monoclinic Au2IrRuLa6 (space group P2_1/c), 193Ir nuclear gamma resonance (NGR) spectrum by r2SCAN => QS(Ir) 1.66 mm/s, iridium electric field gradient (V_zz) 10.2 ×10²¹ V/m², electric field gradient asymmetry η at the iridium nucleus 0.59
Y2IrInC (space group P4/mmm), 193Ir Mössbauer spectrum by r2SCAN => QS(Ir) -8.45 mm/s, iridium electric field gradient (V_zz) -54.8 ×10²¹ V/m², electric field gradient asymmetry η at the iridium nucleus 0.00
orthorhombic IrNi14Mg (space group Amm2), 193Ir nuclear gamma resonance (NGR) spectrum by r2SCAN => QS(Ir) 0.68 mm/s, iridium electric field gradient (V_zz) 4.01 ×10²¹ V/m², electric field gradient asymmetry η at the iridium nucleus 0.82
hexagonal AuPdSr2P2 (space group P-6m2), 197Au nuclear gamma resonance (NGR) spectrum by r2SCAN => QS(Au) 5.12 mm/s, gold electric field gradient (V_zz) 48.3 ×10²¹ V/m², electric field gradient asymmetry η at the gold nucleus 0.00
SrEuAu2Sb2 (space group P-3m1), 197Au Mössbauer spectrum by r²SCAN+rVV10 => QS(Au) 3.90 mm/s, gold electric field gradient (V_zz) 36.8 ×10²¹ V/m², electric field gradient asymmetry η at the gold nucleus 0.00
monoclinic Au2PtIrBa8 (space group P2/m), 193Ir nuclear gamma resonance (NGR) spectrum by r2SCAN => QS(Ir) -0.91 mm/s, iridium electric field gradient (V_zz) -5.87 ×10²¹ V/m², electric field gradient asymmetry η at the iridium nucleus 0.05
Y8Ir (space group P-62m), 193Ir Mössbauer spectrum by r2SCAN => QS(Ir) 3.48 mm/s, iridium electric field gradient (V_zz) 22.5 ×10²¹ V/m², electric field gradient asymmetry η at the iridium nucleus 0.00
orthorhombic IrNi3La3 (space group Cmcm), 193Ir nuclear gamma resonance (NGR) spectrum by r2SCAN => QS(Ir) 5.50 mm/s, iridium electric field gradient (V_zz) 32.5 ×10²¹ V/m², electric field gradient asymmetry η at the iridium nucleus 0.79
triclinic AuLa7Br12 (space group P-1), 197Au nuclear gamma resonance (NGR) spectrum by r²SCAN+rVV10 => QS(Au) 2.59 mm/s, gold electric field gradient (V_zz) 24.4 ×10²¹ V/m², electric field gradient asymmetry η at the gold nucleus 0.11
orthorhombic AuYBaTeSe2 (space group Cmcm), 197Au nuclear gamma resonance (NGR) spectrum by r²SCAN+rVV10 => QS(Au) 0.74 mm/s, gold electric field gradient (V_zz) 6.69 ×10²¹ V/m², electric field gradient asymmetry η at the gold nucleus 0.54
monoclinic IrLi3Na2O6 (space group C2/m), 193Ir nuclear gamma resonance (NGR) spectrum by r2SCAN => QS(Ir) 1.43 mm/s, iridium electric field gradient (V_zz) 9.29 ×10²¹ V/m², electric field gradient asymmetry η at the iridium nucleus 0.05
AuBi2As (space group R-3m), 197Au Mössbauer spectrum by r²SCAN+rVV10 => QS(Au) -0.55 mm/s, gold electric field gradient (V_zz) -5.15 ×10²¹ V/m², electric field gradient asymmetry η at the gold nucleus 0.00
tetragonal IrEuSi3 (space group I4mm), 193Ir nuclear gamma resonance (NGR) spectrum by r2SCAN => QS(Ir) -1.27 mm/s, iridium electric field gradient (V_zz) -8.21 ×10²¹ V/m², electric field gradient asymmetry η at the iridium nucleus 0.00
BaIrGe2 (space group Cmcm), 193Ir Mössbauer spectrum by r2SCAN => QS(Ir) -1.14 mm/s, iridium electric field gradient (V_zz) -6.51 ×10²¹ V/m², electric field gradient asymmetry η at the iridium nucleus 0.92
trigonal InAu6La2 (space group P-3m1), 197Au nuclear gamma resonance (NGR) spectrum by r2SCAN => QS(Au) -0.84 mm/s, gold electric field gradient (V_zz) -7.88 ×10²¹ V/m², electric field gradient asymmetry η at the gold nucleus 0.10
orthorhombic IrNi5 (space group Amm2), 193Ir nuclear gamma resonance (NGR) spectrum by r2SCAN => QS(Ir) -1.11 mm/s, iridium electric field gradient (V_zz) -7.18 ×10²¹ V/m², electric field gradient asymmetry η at the iridium nucleus 0.04
tetragonal InAuBa2 (space group P4/mmm), 197Au nuclear gamma resonance (NGR) spectrum by r2SCAN => QS(Au) 0.83 mm/s, gold electric field gradient (V_zz) 7.83 ×10²¹ V/m², electric field gradient asymmetry η at the gold nucleus 0.00
monoclinic AuCuPtLa2 (space group P2_1/m), 197Au nuclear gamma resonance (NGR) spectrum by r2SCAN => QS(Au) -2.37 mm/s, gold electric field gradient (V_zz) -19.6 ×10²¹ V/m², electric field gradient asymmetry η at the gold nucleus 0.95
hexagonal Au2Cu6Rh (space group P6/mmm), 197Au nuclear gamma resonance (NGR) spectrum by r2SCAN => QS(Au) -2.22 mm/s, gold electric field gradient (V_zz) -21.0 ×10²¹ V/m², electric field gradient asymmetry η at the gold nucleus 0.00
Zr4NiIr (space group I422), 193Ir Mössbauer spectrum by r2SCAN => QS(Ir) -2.65 mm/s, iridium electric field gradient (V_zz) -17.2 ×10²¹ V/m², electric field gradient asymmetry η at the iridium nucleus 0.00
Sr2IrGa7 (space group P-4m2), 193Ir Mössbauer spectrum by r2SCAN => QS(Ir) -2.44 mm/s, iridium electric field gradient (V_zz) -15.8 ×10²¹ V/m², electric field gradient asymmetry η at the iridium nucleus 0.00
monoclinic AuAgBr4 (space group C2/c), 197Au nuclear gamma resonance (NGR) spectrum by r²SCAN+rVV10 => QS(Au) 0.18 mm/s, gold electric field gradient (V_zz) 1.63 ×10²¹ V/m², electric field gradient asymmetry η at the gold nucleus 0.50
orthorhombic IrCoFeNb (space group Pmmm), 193Ir nuclear gamma resonance (NGR) spectrum by r2SCAN => QS(Ir) -1.30 mm/s, iridium electric field gradient (V_zz) -8.22 ×10²¹ V/m², electric field gradient asymmetry η at the iridium nucleus 0.41
IrSbTe (space group Pca21), 193Ir Mössbauer spectrum by r2SCAN => QS(Ir) -1.31 mm/s, iridium electric field gradient (V_zz) -8.49 ×10²¹ V/m², electric field gradient asymmetry η at the iridium nucleus 0.11